Computed values

[ωB97X-D3(BJ)] product adduct in the gas-phase ligand-exchange reaction of HfCl4 with Al(C2H5)3 to give Hf(C2H5)Cl3 and Al(C2H5)2Cl, S = 0: r_Hf–Cl (bond cleaved in the reaction) = 2.56 Å, MBO of the Hf–Cl bond that breaks in the reaction = 0.57, r_Al–C (bond cleaved in the reaction) = 4.29 Å, MBO of the Al–C bond that breaks in the reaction = 0.00, Hf–C distance (bond formed in the reaction) = 2.16 Å, Hf-C Mayer bond order (bond formed by the reaction) = 1.12